Computed values

ordered Sr₀.₅Ca₀.₅Ag [No. 123], Sc_Sr center, 1 in 8; DFT-r2SCAN; substitutional energy 0.46 eV